Computed values

compound, space group, system, functional, remark, result
InAl2NSb2, Cm, -, MS-B86bl, -, electronic DOS in a window of about ±0.2 eV centered on the Fermi energy 0.220 states/eV per atom
ordered Hf0.125Ti0.125Zr0.75, Cmmm, at the lattice parameters of HfTiNb6, SOGGA, -, calculated band-gap energy 0.00 eV
CuSeO3, P-1, at p = 8 GPa, rVV10, not the ground state, lowest Γ-point phonon frequency excluding acoustic modes (imaginary reported as negative) 63.91 cm-1
Rb2CdZrO4, I-4, -, HSE, -, calculated band-gap energy 4.19 eV
InYO2, R-3m, -, HSE, -, average volume per atom 16.6 A^3/atom
Co2Cd2Ge, P-3m1, -, r²SCAN, -, electronic DOS in a window of about ±0.2 eV centered on the Fermi energy 0.715 states/eV per atom
VMoF6, R-3, "+2.25% uniaxial strain along [11-20], other dimensions held", HSE, without LO-TO splitting, highest phonon wavenumber at q = 0 (without LO–TO splitting) 628 cm-1
ordered Ga0.75Al0.25As0.5Sb0.5, R3m, -1% uniaxial strain parallel to [1-100], GGA-PBEsol, -, lowest Γ-point phonon frequency excluding acoustic modes (imaginary reported as negative) 37.90 cm-1
HfZrNbN3, P6_3mc, -, r²SCAN, -, electronic DOS in a window of about ±0.4 eV centered on the Fermi energy 0.217 states/eV per atom
WPt2Cu, Pmmm, -, GGA-PBEsol, -, electronic DOS in a window of about ±0.2 eV centered on the Fermi energy 0.658 states/eV per atom; ⟨vF⟩ 4.698 10⁵ m/s; Voigt–Reuss–Hill shear modulus 118.0 GPa; E_Hill 310.2 GPa; Poisson's ratio (Voigt–Reuss–Hill average) 0.314; aggregate compressional wave velocity VP 4.839 km s⁻¹
Be2CuAlTe4, I-42m, -, r²SCAN, without LO-TO splitting, highest phonon wavenumber at q = 0 (without LO–TO splitting) 466 cm-1
Na3Ag3SbAs, R3m, -, SCAN, -, enthalpy of formation -0.32 eV/atom
Ti2ZnGa, P4/mmm, -, r²SCAN, -, "electronic DOS in a window of about ±0.2 eV centered on the Fermi energy 0.828 states/eV per atom; ⟨vF⟩ 3.212 10⁵ m/s; orientationally averaged unscreened plasma frequency 4.285 eV; basal-plane Drude plasma energy ħω_p 4.637 eV; free-carrier plasma energy in the c direction 3.475 eV; bulk resistivity × MFP, directional mean 10.35 10⁻¹⁶ Ω m²"
beta-Cu2HgI4, I-42m, -1.5% uniaxial strain along [001], LDA, -, ΔE vs. the undeformed cell 0.372 meV/atom; σ_uniaxial (tensile > 0) -0.255 GPa
Li2AcGaSe3S, Cm, -, SCAN0, -, average volume per atom 22.9 A^3/atom
Sr2SeF2, I4/mmm, at the lattice parameters of Ba2SeF2, GGA-PBEsol, -, calculated Eg (direct) 2.176 eV